Computed values

According to HSE06, a LuMoO4Br(001) slab (P-1) (outermost layer O, subsurface Br and Mo, from the bulk band edges) has an ionization potential of 8.83 eV.